Computed values

When a neutral Ga-on-Al antisite (site 3 of 3) in Co6GaAl5 in Cmmm (36-atom cell, from the pure elements) is calculated with PBEsol, the energy of formation is 0.57 eV.
We ran PBEsol on a neutral O monovacancy (site 4 of 4) in Ti₃Sr₂BaO₉ in P4/mmm, No. 123 (30-atom cell, from the pure elements) (remark: doubtful: the cell's symmetry or starting geometry may have kept it from a lower structure) and found that its energy of formation is 5.34 eV.
When a neutral Ta antisite on the Ru site (site 3 of 3) in Ru₃W₃NbTa₅ in Pm, No. 6 (24-atom cell, from the pure elements) is calculated with r2SCAN, the energy of formation is 1.02 eV.
We ran r2SCAN+SOC on a neutral Ru antisite on the Mo site (next to 8 Mo) in RuMo₈ in I4/mmm, No. 139 (27-atom cell, Ru-rich) and found that its energy of formation is 0.74 eV.
When a neutral native Mn interstitial in Sn₄Mn in Fmmm, No. 69 (30-atom cell, Mn-rich) is calculated with LDA (remark: doubtful: it includes the strain energy of another functional's geometry), the energy of formation is 0.44 eV.
When a neutral native Te interstitial in CuSrTeO₆ in P312, No. 149 (27-atom cell, from the pure elements) is calculated with r2SCAN+D3(BJ)-ATM (remark: doubtful: it includes the strain energy of another functional's geometry), the energy of formation is -3.91 eV.
When a neutral S monovacancy in Pt₂TiS₂Se₄ in P-3m1, No. 164 (36-atom cell, from the pure elements) is calculated with HSE06+D3(BJ) (remark: doubtful: it includes the strain energy of another functional's geometry), the energy of formation is 2.88 eV.
We ran HSE06 on a neutral Sn vacancy in AgGa6Sn in P4/mmm (32-atom cell, from the pure elements) (remark: doubtful: it includes the strain energy of another functional's geometry) and found that its energy of formation is 0.33 eV.
We ran vdW-DF2 on a neutral Hf monovacancy in Al₂Cu₂Pd₂ZrHf in P-4m2, No. 115 (32-atom cell, from the pure elements) (remark: doubtful: it includes the strain energy of another functional's geometry) and found that its energy of formation is 0.56 eV.
We ran BLYP on a neutral Sn vacancy (site 1 of 3) in Sn3Ge3Se5Te in P3m1 (36-atom cell, from the pure elements) (remark: doubtful: it includes the strain energy of another functional's geometry) and found that its energy of formation is -0.08 eV.
When a neutral Ag-on-In antisite (next to 9 Ag and 3 In) in Ag5In4 in P-1 (36-atom cell, In-rich) is calculated with SOGGA (remark: doubtful: it includes the strain energy of another functional's geometry), the energy of formation is 0.17 eV.
When a neutral S monovacancy (next to 6 Sr) in Sr₂RaS₃ in P-3m1, No. 164 (24-atom cell, from the pure elements) is calculated with PBEsol, the energy of formation is 4.70 eV.